We ran HSE06 hybrid DFT on a Ge dopant on an Al site in corundum (alumina) (charge -2, spin 1/2, about C3 symmetry, nucleus: O with 4 Al at 1.87 to 1.99 Å, 2.86 Å from the atom with the most spin, mean of 3 alike) (remark: this charge is never the stable one) and found that its isotropic ¹⁷O hyperfine coupling a is -55.9 MHz, its axial ¹⁷O hyperfine coupling b (A∥ = a + 2b) is -5.44 MHz, its quadrupole coupling eQVzz/h of ¹⁷O is 2.44 MHz, its field-gradient asymmetry η is 0.38, its net spin on the atom (in its Voronoi cell) is 0.052 electrons and its net s spin on the atom (in its PAW sphere) is 0.006 electrons.
When Au on Ga's site in InGaZnO4 (P2/m) (Ga and Zn ordered in rows, charge +1, spin 1/2, about Cs symmetry, nucleus: O with 2 Zn at 2.00 Å, 1 Ga at 2.10 Å and 1 Au at 2.24 Å, with the most spin) is calculated with DD-PBE0 on HSE06 geometries, the isotropic ¹⁷O hyperfine coupling a is -60.7 MHz, the axial ¹⁷O hyperfine coupling b (A∥ = a + 2b) is -87.4 MHz, the quadrupole coupling eQVzz/h of ¹⁷O is -10.9 MHz and the net spin on the atom (in its Voronoi cell) is 0.545 electrons.
When interstitial H paired with a Ge dopant on a Si site in quartz (silica) (P3_221) (charge 0, spin 1/2, about C1 symmetry, nucleus: O with 1 Si at 1.60 Å and 1 Ge at 1.74 Å, 1.74 Å from the atom with the most spin) is calculated with PBEsol on HSE06 geometries (remark: this charge is never the stable one), the isotropic ¹⁷O hyperfine coupling a is -84.5 MHz, the axial ¹⁷O hyperfine coupling b (A∥ = a + 2b) is -15.6 MHz, the quadrupole coupling eQVzz/h of ¹⁷O is -6.27 MHz and the net spin on the atom (in its Voronoi cell) is 0.098 electrons.
We ran HSE06 hybrid DFT on a Mg dopant on a Hf site in monoclinic HfZrO4 (HZO) (Pc) (polar orthorhombic phase, Hf and Zr in alternate (001) planes, charge -1, spin 1/2, about C1 symmetry, nucleus: O with 1 Hf at 1.99 Å, 1 Zr at 2.08 Å and 1 Mg at 2.16 Å, 2.67 Å from the atom with the most spin) and found that its isotropic ¹⁷O hyperfine coupling a is -6.48 MHz, its axial ¹⁷O hyperfine coupling b (A∥ = a + 2b) is -6.35 MHz, its quadrupole coupling eQVzz/h of ¹⁷O is -0.95 MHz, its field-gradient asymmetry η is 0.42, its net spin on the atom (in its Voronoi cell) is 0.035 electrons and its net s spin on the atom (in its PAW sphere) is 0.001 electrons.
We ran HSE06 hybrid DFT on a Ni dopant on an In site in c-indium oxide (charge 0, spin 1/2, on the In site with 6 O at a mean 2.18 Å, about Ci symmetry, nucleus: O with 3 In at 2.11 to 2.17 Å and 1 Ni at 2.18 Å, 2.18 Å from the atom with the most spin, mean of 2 alike) and found that its isotropic ¹⁷O hyperfine coupling a is -48.4 MHz, its axial ¹⁷O hyperfine coupling b (A∥ = a + 2b) is -12.5 MHz, its quadrupole coupling eQVzz/h of ¹⁷O is 1.28 MHz, its field-gradient asymmetry η is 0.67, its net spin on the atom (in its Voronoi cell) is 0.073 electrons and its net s spin on the atom (in its PAW sphere) is 0.006 electrons.
When an O interstitial in baddeleyite-type hafnium oxide (charge +1, spin 1/2, about C1 symmetry, nucleus: O with 3 Hf at 2.05 to 2.13 Å and 1 O at 2.30 Å, 2.3 Å from the atom with the most spin) is calculated with DD-PBE0 on HSE06 geometries, the isotropic ¹⁷O hyperfine coupling a is -22.1 MHz, the axial ¹⁷O hyperfine coupling b (A∥ = a + 2b) is -17.1 MHz, the quadrupole coupling eQVzz/h of ¹⁷O is 1.11 MHz and the net spin on the atom (in its Voronoi cell) is 0.098 electrons.
We ran HSE06 hybrid DFT on antisite Si on the Hf sublattice in zircon-type hafnium silicate (charge -1, spin 1/2, about C1 symmetry, nucleus: O with 2 Si at 1.67 to 1.78 Å and 1 Hf at 2.22 Å, 1.78 Å from the atom with the most spin) and found that its isotropic ¹⁷O hyperfine coupling a is -19.9 MHz, its axial ¹⁷O hyperfine coupling b (A∥ = a + 2b) is -6.00 MHz, its quadrupole coupling eQVzz/h of ¹⁷O is 4.39 MHz, its field-gradient asymmetry η is 0.55, its net spin on the atom (in its Voronoi cell) is 0.033 electrons and its net s spin on the atom (in its PAW sphere) is 0.002 electrons.
When a vacant O site in B1 magnesium oxide (charge +1, spin 1/2, about Oh symmetry, nucleus: O with 6 Mg at 2.10 to 2.11 Å, 3.57 Å from the atom with the most spin, mean of 24 alike) is calculated with PBEsol on HSE06 geometries, the isotropic ¹⁷O hyperfine coupling a is -1.33 MHz, the axial ¹⁷O hyperfine coupling b (A∥ = a + 2b) is -0.10 MHz, the quadrupole coupling eQVzz/h of ¹⁷O is -0.04 MHz and the net spin on the atom (in its Voronoi cell) is 0.000 electrons.
When a Ga dopant on a Ti site in rutile titanium dioxide (charge +1, spin 1, about Cs symmetry, nucleus: O with 3 Ti at 1.92 to 2.09 Å, 2.71 Å from the atom with the most spin, mean of 2 alike) is calculated with HSE06 hybrid DFT, the isotropic ¹⁷O hyperfine coupling a is -6.77 MHz, the axial ¹⁷O hyperfine coupling b (A∥ = a + 2b) is 2.90 MHz, the quadrupole coupling eQVzz/h of ¹⁷O is -1.81 MHz, the field-gradient asymmetry η is 0.86, the net spin on the atom (in its Voronoi cell) is 0.062 electrons and the net s spin on the atom (in its PAW sphere) is 0.002 electrons.
When an O interstitial in cubic yttrium oxide (Ia-3) (charge +1, spin 1/2, about C1 symmetry, nucleus: O with 1 O at 1.32 Å and 3 Y at 2.29 to 2.97 Å, part of the defect and with the most spin) is calculated with PBEsol on HSE06 geometries, the isotropic ¹⁷O hyperfine coupling a is -18.7 MHz, the axial ¹⁷O hyperfine coupling b (A∥ = a + 2b) is -74.8 MHz, the quadrupole coupling eQVzz/h of ¹⁷O is 13.0 MHz and the net spin on the atom (in its Voronoi cell) is 0.432 electrons.